Relaxed structures from a DFT study of these cases:
- the reaction Zn* + N2H4(g) → Zn(N2H4)* at a top Zn atom (originally bonded to 5 F) on ZnF2(110)
- the reaction Zn(N2H4)* + 2 F* → Zn vacancy + ZnF2(N2H4)(g) at a top Zn atom (originally bonded to 5 F) on ZnF2(110)
- the reaction Zn* + 2 F* → Zn vacancy + ZnF2(g) at a top Zn atom (originally bonded to 5 F) on ZnF2(110)
- the reaction Zn* + 2 F* + N2H4(g) → Zn vacancy + ZnF2(N2H4)(g) at a top Zn atom (originally bonded to 5 F) on ZnF2(110)
- the vacancy left by removing a top Zn atom (originally bonded to 5 F) and 2 F on ZnF2(110)
- the etch reaction ZnF2(s) + N2H4(g) → ZnF2(N2H4)(g) of bulk ZnF2 (P42/mnm)
- a top Zn atom (originally bonded to 5 F) carrying 1 N2H4 on ZnF2(110)

They can include metastable forms and reference structures, such as a clean host or a free molecule. Learned potentials proposed many of the starting structures, and made any amorphous part.

A slab (F96H4N2Zn48), relaxed in r2SCAN+rVV10 with the first 40 atoms held:
150
Lattice="13.2354 0 0 6.6177 12.4841 0 0 0 30" pbc="T T F"
F 0.038 0 6
F 6.654 0 6
F 6.655 3.121 6
F 13.273 3.121 6
F 6.655 6.242 6
F 13.272 6.242 6
F 6.656 9.364 6
F 13.272 9.363 6
F 4.474 1.561 6.997
F 11.092 1.561 6.997
F 4.474 4.682 6.997
F 11.091 4.682 6.997
F 4.474 7.803 6.997
F 11.091 7.803 6.997
F 11.091 10.924 6.997
F 17.709 10.924 6.997
Zn 6.56 1.561 7.133
Zn 13.178 1.561 7.133
Zn 6.56 4.682 7.133
Zn 13.178 4.682 7.133
Zn 6.56 7.803 7.133
Zn 13.178 7.803 7.133
Zn 6.56 10.924 7.133
Zn 13.178 10.924 7.133
F 2.024 1.561 7.246
F 8.642 1.561 7.245
F 8.642 4.682 7.246
F 15.259 4.682 7.246
F 8.642 7.803 7.246
F 15.259 7.803 7.245
F 8.642 10.924 7.246
F 15.259 10.924 7.246
Zn 3.267 0 7.312
Zn 9.885 0 7.311
Zn 3.267 3.121 7.311
Zn 9.884 3.121 7.311
Zn 9.884 6.242 7.312
Zn 16.502 6.242 7.311
Zn 9.884 9.363 7.312
Zn 16.502 9.363 7.311
F 6.466 0.001 8.561
F 13.086 0.004 8.559
F 6.469 3.118 8.561
F 13.082 3.12 8.56
F 6.467 6.246 8.559
F 13.09 6.243 8.554
F 6.467 9.36 8.557
F 13.09 9.364 8.556
F 3.397 0.002 9.261
F 10.002 0.001 9.266
F 3.39 3.12 9.266
F 10.01 3.121 9.261
F 3.385 6.245 9.267
F 9.996 6.275 9.278
F 9.995 9.331 9.278
F 16.62 9.361 9.267
F 14.56 4.675 10.44
F 14.557 10.926 10.45
F 1.316 1.566 10.46
F 7.931 1.555 10.461
F 7.919 4.681 10.464
Zn 9.921 4.685 10.541
Zn 13.227 6.236 10.544
F 7.92 7.803 10.534
F 14.555 7.805 10.468
Zn 6.602 9.372 10.549
Zn 13.225 9.368 10.549
F 7.92 10.929 10.459
Zn 9.921 10.921 10.539
Zn 6.61 0.002 10.565
Zn 13.227 0.004 10.565
Zn 9.92 1.549 10.553
Zn 3.304 1.573 10.555
Zn 6.611 3.119 10.568
Zn 13.228 3.119 10.563
Zn 3.302 4.685 10.557
F 5.28 4.669 10.639
Zn 6.603 6.236 10.555
F 5.284 7.802 10.648
Zn 16.538 7.803 10.557
Zn 16.535 10.921 10.558
F 18.512 10.941 10.632
F 5.29 1.564 10.673
F 11.906 1.559 10.67
F 11.92 4.675 10.659
Zn 9.92 7.803 10.685
F 11.925 7.802 10.668
F 11.921 10.929 10.662
F 3.215 0.023 11.829
F 9.828 3.098 11.829
F 3.233 3.14 11.874
F 9.854 6.16 11.868
F 16.482 6.246 11.872
F 9.86 9.447 11.866
F 16.483 9.359 11.873
F 16.458 12.467 11.873
F 13.473 6.19 12.541
F 0.096 0.01 12.577
F 6.748 0.008 12.574
F 6.723 3.117 12.58
F 13.374 3.11 12.572
F 6.56 6.187 12.57
F 6.56 9.427 12.552
F 13.46 9.407 12.559
F 11.279 7.795 13.452
F 8.637 7.814 13.552
Zn 3.334 0.021 13.772
Zn 3.346 3.144 13.825
Zn 9.956 3.1 13.77
Zn 3.327 6.247 13.817
Zn 13.258 7.791 13.85
Zn 16.563 9.357 13.819
Zn 16.556 12.462 13.823
F 11.193 1.537 13.92
F 4.583 1.58 13.924
F 11.217 4.628 13.857
Zn 10.01 6.267 13.87
Zn 6.656 7.812 13.875
Zn 9.928 9.34 13.871
F 11.195 10.968 13.88
Zn 6.658 1.561 14.002
Zn 13.276 1.56 14
F 4.586 4.709 14.025
Zn 6.693 4.693 14.011
Zn 13.263 4.679 13.988
F 4.574 7.798 14.019
Zn 6.666 10.925 14.006
Zn 13.241 10.915 13.989
F 17.798 10.909 14.013
F 8.738 1.539 14.119
F 2.128 1.585 14.113
F 8.754 4.634 14.08
F 15.352 4.698 14.147
F 15.332 7.805 14.125
F 15.33 10.895 14.15
F 8.727 10.979 14.068
F 13.211 3.127 15.147
F 6.86 6.307 15.14
F 13.039 6.288 15.092
F 6.765 9.321 15.121
F 12.992 9.296 15.113
F 13.206 12.469 15.145
F 6.595 3.13 15.151
F 19.83 12.483 15.154
N 9.806 7.109 15.798
N 10.227 8.502 15.786
H 11.251 8.53 15.838
H 8.787 7.087 15.897
H 10.22 6.63 16.593
H 9.849 8.985 16.598

A slab (F96H4N2Zn48), relaxed in r2SCAN+rVV10 with the first 40 atoms held:
150
Lattice="13.2354 0 0 6.6177 12.4841 0 0 0 30" pbc="T T F"
F 0.038 0 6
F 6.654 0 6
F 6.655 3.121 6
F 13.273 3.121 6
F 6.655 6.242 6
F 13.272 6.242 6
F 6.656 9.364 6
F 13.272 9.363 6
F 4.474 1.561 6.997
F 11.092 1.561 6.997
F 4.474 4.682 6.997
F 11.091 4.682 6.997
F 4.474 7.803 6.997
F 11.091 7.803 6.997
F 11.091 10.924 6.997
F 17.709 10.924 6.997
Zn 6.56 1.561 7.133
Zn 13.178 1.561 7.133
Zn 6.56 4.682 7.133
Zn 13.178 4.682 7.133
Zn 6.56 7.803 7.133
Zn 13.178 7.803 7.133
Zn 6.56 10.924 7.133
Zn 13.178 10.924 7.133
F 2.024 1.561 7.246
F 8.642 1.561 7.245
F 8.642 4.682 7.246
F 15.259 4.682 7.246
F 8.642 7.803 7.246
F 15.259 7.803 7.245
F 8.642 10.924 7.246
F 15.259 10.924 7.246
Zn 3.267 0 7.312
Zn 9.885 0 7.311
Zn 3.267 3.121 7.311
Zn 9.884 3.121 7.311
Zn 9.884 6.242 7.312
Zn 16.502 6.242 7.311
Zn 9.884 9.363 7.312
Zn 16.502 9.363 7.311
F 13.075 0.003 8.56
F 6.463 3.125 8.559
F 13.081 3.124 8.558
F 6.463 6.243 8.562
F 13.078 6.242 8.558
F 6.464 9.363 8.561
F 13.079 9.36 8.558
F 13.075 12.481 8.557
F 3.413 0.007 9.26
F 3.404 3.121 9.266
F 10.032 3.153 9.262
F 3.404 6.242 9.265
F 10.021 6.242 9.288
F 10.027 9.338 9.265
F 16.642 9.363 9.266
F 16.655 12.473 9.258
F 1.329 1.559 10.429
F 7.935 1.553 10.412
F 14.562 4.681 10.443
F 14.562 7.804 10.436
F 7.937 10.93 10.423
F 14.563 10.924 10.429
Zn 9.929 1.557 10.509
F 7.941 4.69 10.466
Zn 13.238 6.244 10.549
F 7.94 7.798 10.461
Zn 9.928 10.926 10.526
Zn 0.002 0.001 10.564
Zn 6.62 -0.001 10.561
Zn 3.313 1.564 10.562
Zn 6.626 3.12 10.556
Zn 13.241 3.117 10.552
Zn 3.314 4.681 10.555
Zn 9.931 4.708 10.621
Zn 6.615 6.243 10.562
Zn 9.928 7.783 10.614
Zn 16.548 7.802 10.556
Zn 6.625 9.365 10.561
Zn 13.237 9.367 10.552
Zn 16.548 10.917 10.564
F 5.297 1.558 10.676
F 11.92 1.562 10.68
F 5.297 4.678 10.672
F 11.926 4.682 10.698
F 5.296 7.808 10.673
F 11.923 7.801 10.696
F 11.917 10.926 10.677
F 18.533 10.926 10.684
F 3.211 0.003 11.848
F 9.825 0.001 11.838
F 9.794 3.078 11.803
F 9.813 9.398 11.823
F 3.226 3.128 11.863
F 16.464 6.24 11.858
F 16.459 9.354 11.864
F 9.837 6.253 11.952
F 13.433 9.393 12.55
F 0.17 0.002 12.568
F 6.787 0.003 12.565
F 6.736 3.101 12.558
F 13.462 3.085 12.555
F 6.715 6.245 12.567
F 13.458 6.254 12.552
F 6.754 9.377 12.563
F 11.272 4.588 13.642
Zn 10.001 3.082 13.738
Zn 3.347 0.022 13.798
Zn 3.365 3.133 13.812
Zn 3.354 6.242 13.806
F 11.262 7.895 13.769
Zn 16.606 9.35 13.815
Zn 9.985 9.399 13.764
Zn 16.581 12.463 13.786
F 11.231 1.522 13.853
F 4.598 1.567 13.893
F 4.599 4.693 13.935
Zn 13.295 4.676 13.903
F 4.605 7.789 13.932
Zn 13.297 7.822 13.934
F 17.838 10.919 13.88
F 11.227 10.957 13.875
Zn 6.688 1.561 13.992
Zn 13.299 1.569 14.001
F 8.75 4.576 14.019
Zn 6.696 4.677 13.968
Zn 9.997 6.229 13.973
Zn 6.706 7.81 13.988
Zn 6.684 10.931 13.993
Zn 13.301 10.927 13.996
F 8.776 1.539 14.127
F 15.367 4.685 14.132
F 15.376 7.793 14.132
F 8.762 7.888 14.077
F 15.388 10.902 14.134
F 8.769 10.953 14.128
F 2.144 1.59 14.156
F 6.605 0.002 15.133
F 13.218 0.011 15.136
F 6.603 3.124 15.131
F 13.107 3.16 15.123
F 6.722 6.235 15.128
F 13.125 6.237 15.101
F 6.577 9.371 15.132
F 13.214 9.351 15.125
N 10.452 6.082 15.952
H 11.43 6.381 16.007
H 11.187 4.244 16.252
H 9.544 4.337 16.319
H 9.919 6.713 16.545
N 10.406 4.785 16.621

A slab (F96H4N2Zn48), relaxed in r2SCAN+rVV10 with the first 40 atoms held:
150
Lattice="13.2354 0 0 6.6177 12.4841 0 0 0 30" pbc="T T F"
F 0.038 0 6
F 6.654 0 6
F 6.655 3.121 6
F 13.273 3.121 6
F 6.655 6.242 6
F 13.272 6.242 6
F 6.656 9.364 6
F 13.272 9.363 6
F 4.474 1.561 6.997
F 11.092 1.561 6.997
F 4.474 4.682 6.997
F 11.091 4.682 6.997
F 4.474 7.803 6.997
F 11.091 7.803 6.997
F 11.091 10.924 6.997
F 17.709 10.924 6.997
Zn 6.56 1.561 7.133
Zn 13.178 1.561 7.133
Zn 6.56 4.682 7.133
Zn 13.178 4.682 7.133
Zn 6.56 7.803 7.133
Zn 13.178 7.803 7.133
Zn 6.56 10.924 7.133
Zn 13.178 10.924 7.133
F 2.024 1.561 7.246
F 8.642 1.561 7.245
F 8.642 4.682 7.246
F 15.259 4.682 7.246
F 8.642 7.803 7.246
F 15.259 7.803 7.245
F 8.642 10.924 7.246
F 15.259 10.924 7.246
Zn 3.267 0 7.312
Zn 9.885 0 7.311
Zn 3.267 3.121 7.311
Zn 9.884 3.121 7.311
Zn 9.884 6.242 7.312
Zn 16.502 6.242 7.311
Zn 9.884 9.363 7.312
Zn 16.502 9.363 7.311
F 13.072 0.003 8.558
F 6.463 3.125 8.559
F 13.08 3.125 8.559
F 6.46 6.243 8.56
F 13.076 6.243 8.558
F 6.464 9.36 8.56
F 13.08 9.362 8.558
F 13.072 12.482 8.558
F 3.418 0.01 9.258
F 3.408 3.122 9.265
F 10.028 3.15 9.264
F 3.412 6.243 9.264
F 10.018 6.242 9.289
F 10.028 9.335 9.263
F 16.644 9.364 9.265
F 16.653 12.476 9.259
F 1.328 1.558 10.428
F 7.936 1.551 10.415
F 14.564 4.683 10.432
F 14.564 7.804 10.433
F 7.935 10.934 10.416
F 14.563 10.928 10.428
Zn 9.928 1.559 10.519
F 7.941 4.691 10.464
F 7.941 7.794 10.466
Zn 9.927 10.927 10.516
Zn 6.616 -0.001 10.562
Zn 13.234 0.003 10.562
Zn 3.312 1.567 10.563
Zn 6.628 3.119 10.556
Zn 13.241 3.12 10.554
Zn 3.314 4.683 10.554
Zn 9.931 4.705 10.618
Zn 6.615 6.242 10.557
Zn 13.24 6.242 10.551
Zn 9.931 7.779 10.618
Zn 16.549 7.804 10.555
Zn 6.628 9.366 10.557
Zn 13.241 9.367 10.553
Zn 16.547 10.919 10.562
F 5.297 1.562 10.681
F 11.917 1.564 10.679
F 5.299 4.677 10.678
F 11.924 4.683 10.697
F 5.299 7.808 10.679
F 11.923 7.803 10.697
F 11.917 10.922 10.679
F 18.533 10.923 10.682
F 3.212 0.001 11.841
F 9.831 0 11.843
F 9.79 3.085 11.815
F 9.789 9.401 11.811
F 3.218 3.131 11.86
F 16.464 6.243 11.855
F 16.456 9.356 11.861
F 9.846 6.242 11.959
F 13.451 3.094 12.55
F 13.453 9.393 12.549
F 0.16 -0.001 12.565
F 6.779 0.003 12.565
F 6.764 3.105 12.558
F 6.729 6.242 12.565
F 13.456 6.241 12.55
F 6.758 9.38 12.561
F 11.261 4.561 13.71
F 11.264 7.925 13.701
Zn 9.969 9.408 13.747
Zn 3.357 0.024 13.79
Zn 3.347 3.136 13.812
Zn 9.962 3.08 13.754
Zn 3.365 6.243 13.803
Zn 16.588 9.35 13.812
Zn 16.592 12.462 13.792
F 11.221 1.531 13.865
F 4.598 1.579 13.883
F 4.602 4.687 13.912
Zn 13.29 4.672 13.936
F 4.606 7.798 13.916
Zn 13.294 7.814 13.93
F 17.836 10.907 13.891
F 11.224 10.956 13.863
Zn 6.679 1.558 13.997
Zn 13.296 1.561 13.991
Zn 6.701 4.673 13.959
Zn 10.064 6.244 13.972
Zn 6.703 7.808 13.963
Zn 6.683 10.924 13.999
Zn 13.299 10.923 13.993
F 8.763 1.526 14.129
F 2.148 1.577 14.138
F 8.76 4.603 14.096
F 15.373 4.7 14.143
F 15.376 7.787 14.14
F 8.762 7.889 14.084
F 15.385 10.908 14.137
F 8.765 10.96 14.126
F 13.205 0.003 15.133
F 6.593 3.128 15.129
F 13.199 3.136 15.122
F 6.672 6.239 15.127
F 13.052 6.246 15.084
F 13.199 9.347 15.121
F 6.607 9.354 15.135
F 13.203 12.48 15.133
N 10.345 6.256 15.981
H 10.994 6.995 16.241
H 10.836 5.417 16.281
H 8.519 5.68 16.529
H 8.724 7.251 16.565
N 9.175 6.387 16.856
